We ran r²SCAN+D3(BJ) on KClF₆ (R3̄) (remark: doubtful) and found that its m_e* is 3.04 m₀. We ran optB88-vdW on magnesium metastannate (P2₁/m) (biaxially strained by +3% in the (001) plane, cell otherwise fixed) and found that its strain energy is 14.11 meV atom⁻¹ and its mean biaxial stress (tension positive) is 5.386 GPa. We ran PBEsol+DMFT on Zr2TiCu (P4/mmm) (+1% biaxial strain in the (100) plane) and found that its largest screened d-shell local moment in the paramagnetic phase is 0.091 μ_B, its largest instantaneous d-shell magnetic moment is 1.638 μ_B and its ratio of the quasiparticle effective mass to the band mass is 1.046. We ran HISS on Ga2AlPSb2 (P3m1) (-1% biaxial strain in the (10-10) plane) (remark: doubtful) and found that its calculated smallest valence-to-conduction band gap at the same k-point is 0.396 eV. When Mg₃Y₃AgSi₂ (P6̄2m) is calculated with rSCAN, the calculated band-gap energy is 0.00 eV. When CaCdVO₄ (Cm) is calculated with HSE06 hybrid DFT, the net spin moment is 0.14 μB per atom. As measured, Fe0.9Ge0.1 (α solid solution, Im-3m) at ambient pressure has a density of 7.97 g/cm³ (heat treated at 1000 C). When Fe₉Ge (C2/m) (under 5 GPa pressure) is calculated with r2SCAN meta-GGA, the unit cell dimension a is 12.09 Å, the lattice constant b is 4.008 Å, the c-axis lattice parameter is 4.930 Å, the theoretical density is 8.316 g/cc, the ⟨d_NN⟩ is 2.444 Å and the distance from iron to the closest atom in its first coordination shell is 2.424 Å. When Ru₂Co (C2/c) is calculated with r2SCAN meta-GGA, the N(E) within ~0.2 eV of E_F is 0.901 states/eV per atom, the spin polarization around the Fermi energy is -13.26 %, the largest atomic spin magnetic moment is 1.685 μ_B and the direction-averaged ρλ is 6.885 10⁻¹⁶ Ω m².